Calculated properties

Crystal & Symmetry & Method & Resistivity at 300 K of a square wire 8 nm wide [μΩ cm] \\
\hline
orthorhombic ZrTa2Tc2Os & #65 & PBEsol & 17.8 \\